{"formula": "reaction Ru(chd)(CO)3* → Ru(cyclo[CH2CHCHCHCHCH])(CO)3* + H* on Ru(10-15) precovered with 5.9 CO per nm²", "case": "1.69 nm² cell, chd: 1,3-cyclohexadiene", "xc": "rev-vdW-DF2", "remark": "this method missed its lab check on clean surfaces' barriers; an adsorbate's ring lies on the surface, and has nearly left its metal; an adsorbed state may be short-lived; the barrier may be far too high, as the path may not begin at the reactant's lowest pose", "reverse activation barrier from the separately adsorbed products [eV]": 2.53}